Formula; Case; Theory; Remark; Change in surface dipole moment per simulation cell upon adsorption (positive when its positive end faces outward) [e Å]; Zero-point vibrational energy correction to E_ads [eV]; Entropy change upon adsorption within the harmonic approximation, T = 250 °C, p = 1 bar [J/(mol K)]
amorphous InGaZnO4 with 6.9 OH per nm²; tetrakis(dimethylamido)hafnium adsorbed, 1.16 nm² cell; r2SCAN+rVV10; "a lower, reacted state exists; one patch of a glass that a learned potential made; the slab has a lower form"; 0.23; 0.11; -289